Simulation summary

r2SCAN+rVV10 predicts that an unsupported 6-cation-layer (100) slab cleaved from ferroelectric o-HfO$_2$ (Pca21) (polar axis c, at +3% biaxial strain, bare) (remark: not checked against measurements; it may have no barrier to the lower form; only metastable; the k-mesh can miss a band edge) has an electron affinity (from the bulk band edge, mean of both faces) of 3.05 eV.
r2SCAN+rVV10 predicts that an unsupported 8-cation-layer (011) slab cleaved from ferroelectric o-Hf$_{0.5}$Zr$_{0.5}$O$_2$ (Pca21) (polar axis c, Hf and Zr in alternate planes, with 3 × (O replaced by NH) on each face per 37 Å² cell) (remark: not checked against measurements; it may have no barrier to the lower form; sensitive to the arrangement of H; only metastable; the k-mesh can miss a band edge) has an electron affinity (from the bulk band edge, polarization's positive face) of 0.41 eV and an electron affinity (from the bulk band edge, polarization's negative face) of 1.16 eV.
one-shot HSE06 on r2SCAN+rVV10 orbitals and geometries gives a t-ZrO$_2$ (112) slab in vacuum (P42/nmc, 8 cation layers) (indexed on a 3.6 × 3.6 × 5.2 Å cell, at -3% biaxial strain, bare) (remark: not checked against measurements; it may have no barrier to the lower form; only metastable; the k-mesh can miss a band edge) an electron affinity (from the bulk band edge, mean of both faces) of 2.06 eV.